First-principles data

BEEF-vdW on rev-vdW-DF2 geometries run on bare Cu(100), ordered monolayer of the thiol C10H5F17S (R-SH → RS* + ½ H2, R = 1H,1H,2H,2H-perfluorodecyl) (remark: this kind of calculation missed its lab check; without the metal adatoms that real thiolates bind) finished: packing density with the lowest energy per molecule (out of 2.25, 2.63 and 3.16) = 3.16 molecules/nm²